Computed values

At the PBEsol level, the (11-20) B2NP surface [R3m] (film thickness 8.7 Å) shows a surface energy σ of 0.6 J/m². According to r2SCAN+rVV10, the (001) gold diantimonide surface [Pa-3] (film thickness 13.3 Å) (remark: doubtful: it includes the strain energy of another functional's geometry) has a surface energy σ of 0.6 J/m².